compound; case; theory; remark; stable charge state q at EF = EV (GaAs) [e]; stable charge state at the CBM of GaAs [e]
As vacancy near the Al₂O₃/Ga-terminated GaAs(001) interface; 7.6 Å into the GaAs from interface 1, the upper cation-terminated (001) face of GaAs against Al₂O₃, site bonded to 4 Ga; HISS; "one site in one model; shallow levels aren't counted; the defect moves or rebonds away from this site"; 3; -3
a Ga vacancy near the interface of HfO2 on GaAs(110); 3.3 Å into the GaAs from interface 2, the lower (110) face of GaAs against HfO2, at a site bonded to 4 As; HISS; "one site in one model; shallow levels aren't counted; the defect moves or rebonds away from this site"; 3; -3
P-vacancy defect near the interface of a pseudomorphically strained In₀.₅Ga₀.₅P epilayer on GaAs(001); 0.7 Å into In₀.₅Ga₀.₅P from interface no. 1, site having 3 Ga and 1 In atoms as bonding partners; HSE06; "one site in one model; shallow levels aren't counted"; 1; -1